1. a free-standing (011) film of 8 cation layers cut from polar orthorhombic (Pca21) Hf0.5Zr0.5O2, polar axis c, Hf and Zr in alternate planes, with 1 × (3 O replaced by 2 N) on each face per 37 Å² cell: r2SCAN+rVV10 (remark: not checked against measurements) relative change in interlayer spacing from the bulk value for cation layers 1 and 2 (layer 1 at the positive face of the polarisation) -8.6 %, relative change in interlayer spacing from the bulk value for cation layers 2 and 3 (layer 1 at the positive face of the polarisation) 0.5 %, relative change in interlayer spacing from the bulk value for cation layers 3 and 4 (layer 1 at the positive face of the polarisation) -4.7 %, relative change in interlayer spacing from the bulk value for cation layers 4 and 5 (layer 1 at the positive face of the polarisation) 2.8 %, relative change in interlayer spacing from the bulk value for cation layers 5 and 6 (layer 1 at the positive face of the polarisation) 2.6 %, relative change in interlayer spacing from the bulk value for cation layers 6 and 7 (layer 1 at the positive face of the polarisation) -2.7 %